{"compound": "O-vacancy defect near the interface between Al2SiO5 and GaN(0001)", "system": "3.3 Å into the amorphous Al2SiO5 from interface 2, the N face, (000-1), of GaN against Al2SiO5, at a site bonded to 1 Al + 1 Si, Fermi level at the VBM of GaN, against O2 molecules", "method": "DFT-r2SCAN", "remark": "one site in one model; not checked against measurements", "formation energy (charge 0) [eV]": 6.08}
{"compound": "CF adsorbed on Ru(0001) precovered with 3.9 CN per nm²", "system": "1.02 nm² cell", "method": "RPBE//rev-vdW-DF2", "remark": "the same calculation in rev-vdW-DF2 missed its lab check on clean surfaces", "formation energy (against CH4(g), HF(g) and H2(g)) [eV]": 1.86, "change in adsorption energy from the clean surface (positive if weaker) [eV]": 0.28}
{"compound": "adsorbed BOC(CH3)(CHC(CH3)(O)) on Pt(111)", "method": "r²SCAN+rVV10//rev-vdW-DF2", "remark": "the same calculation in rev-vdW-DF2 missed its lab check", "formation energy (against BH3(g), H2O(g), CH4(g) and H2(g)) [eV]": 2.01}
{"compound": "AlCl4 on the Al/Cu-terminated (101) facet of the θ phase of CuAl2", "method": "RPBE//rev-vdW-DF2", "remark": "the same calculation in rev-vdW-DF2 missed its lab check; some starts fell apart, so it may be short-lived", "formation energy (against Al(s), HCl(g) and H2(g)) [eV]": -4.40}
{"compound": "F_i in a melt-quenched a-InGaZnO4 model, dT/dt = -270 K/ps during the quench", "system": "site where it relaxes to a fluoride ion in the -1 charge state, F coordinated to Ga (1.97 Å) and In (2.18 Å), Fermi level at the CBM, relative to ½F2", "method": "HSE06 (relaxed in HSE06)", "remark": "a learned potential made the glass; not checked against measurements; one site in one model", "formation energy (charge -1) [eV]": -3.32}
{"compound": "SiH3 adsorbed on Ni/Si-terminated NiSi(111) precovered with 1.3 iPr-amd per nm²", "system": "1.54 nm² cell, iPr-amd: N,N'-diisopropylacetamidinate", "method": "optB88-vdW//rev-vdW-DF2", "remark": "the same calculation in rev-vdW-DF2 missed its lab check on clean surfaces", "formation energy (against SiH4(g) and H2(g)) [eV]": -0.80}
{"compound": "Al(CH3) adsorbed on the Al-terminated Al3Ta(110) surface precovered with 17.2 Al atoms/nm²", "system": "1.4 nm² surface supercell", "method": "rev-vdW-DF2", "remark": "this method missed its lab check on clean surfaces", "formation energy (against Al(s), CH4(g) and H2(g)) [eV]": 0.49, "change in adsorption energy from the clean surface (positive if weaker) [eV]": -0.15}
{"compound": "near-interface oxygen vacancy in the a-Al2O3/ZnO(11-20) stack", "system": "0.5 Å into the ZnO from interface 1, at a site bonded to 1 Al + 3 Zn, Fermi level at the VBM of ZnO, against O2 molecules", "method": "DFT-r2SCAN", "remark": "one site in one model; not checked against measurements", "formation energy (charge +2) [eV]": 2.56, "formation energy (charge +1) [eV]": 3.91, "formation energy (charge 0) [eV]": 4.86}
{"compound": "a Ge vacancy near the interface of pseudomorphic Si on Si0.75Ge0.25(001)", "system": "7.5 Å into the Si0.75Ge0.25 from interface 1, at a site bonded to 2 Ge + 2 Si, Fermi level at the VBM of Si0.75Ge0.25, against Ge", "method": "DFT-HSE06", "remark": "one site in one model; includes a wider rearrangement of the stack; not checked against measurements", "formation energy (charge +2) [eV]": 3.60, "formation energy (charge +1) [eV]": 3.52, "formation energy (charge 0) [eV]": 3.61, "formation energy (charge -1) [eV]": 4.10}
{"compound": "Mo* on Si-terminated Mo3Si(110) with F preadsorbed at a coverage of 5.9 nm⁻²", "system": "1.35 nm² surface supercell", "method": "RPBE//rev-vdW-DF2", "remark": "the same calculation in rev-vdW-DF2 missed its lab check on clean surfaces", "formation energy (against Mo(s)) [eV]": 1.47, "change in adsorption energy from the clean surface (positive if weaker) [eV]": 0.38}
{"compound": "Ga on the As sublattice near the interface of an In0.5Ga0.5As film pseudomorphic to InP(001)", "system": "3.8 Å into the In0.5Ga0.5As from interface 1, at a site bonded to 2 Ga + 2 In, Fermi level at the VBM of In0.5Ga0.5As, against α-Ga and grey As", "method": "DFT-HSE06", "remark": "one site in one model; a hybrid's energy for a metal is a doubtful reference; not checked against measurements", "formation energy (charge +2) [eV]": 2.57, "formation energy (charge +1) [eV]": 2.29, "formation energy (charge 0) [eV]": 2.25, "formation energy (charge -1) [eV]": 2.69, "formation energy (charge -2) [eV]": 3.44}
{"compound": "near-interface H interstitial in the nitrided SiO2/4H-SiC(11-20) stack", "system": "1.4 Å into the amorphous SiO2 from interface 1, bonded to 1 N at charge +1, bonded to 1 Si at charge -1, Fermi level at the VBM of 4H-SiC, against H2 molecules", "method": "DFT-HSE06", "remark": "one site in one model; not checked against measurements", "formation energy (charge -1) [eV]": 3.86}
{"compound": "Cl interstitial in amorphous In-Ga-Zn-O (In:Ga:Zn = 2:1:1)", "system": "at a site where it rests at charge -1 as a chloride ion, with Cl bonded to Zn at 2.42 Å, In at 2.55 Å, Zn at 2.69 Å, Fermi level at the conduction band minimum, against ½Cl2", "method": "DFT-HSE06", "remark": "a learned potential made the glass; not checked against measurements; one site in one model", "formation energy (charge -1) [eV]": -0.93}
{"compound": "vacant Si site near the boundary between Si3N4 and a Si(001) substrate", "system": "distance to interface 1: 5.4 Å, within Si, site coordination: 4 Si, Fermi level: Si VBM, reference phase: Si", "method": "DFT-HSE06", "remark": "one site in one model; not checked against measurements", "formation energy (charge +2) [eV]": 3.56, "formation energy (charge +1) [eV]": 3.43, "formation energy (charge 0) [eV]": 3.30, "formation energy (charge -1) [eV]": 4.26, "formation energy (charge -2) [eV]": 5.38}
{"compound": "CH2CHCHC* on Ir(100)", "method": "rev-vdW-DF2", "remark": "this method missed its lab check", "formation energy (against CH4(g) and H2(g)) [eV]": 2.92}
{"compound": "Ru(chd) adsorbed on Ru/Si-terminated CsCl-type RuSi(110) precovered with 14.4 Si per nm²", "system": "0.97 nm² cell, chd: 1,3-cyclohexadiene", "method": "optB88-vdW//rev-vdW-DF2", "remark": "the same calculation in rev-vdW-DF2 missed its lab check on clean surfaces; the surface itself rearranges", "formation energy (against Ru(s), CH4(g) and H2(g)) [eV]": 4.61, "change in adsorption energy from the clean surface (positive if weaker) [eV]": -1.16}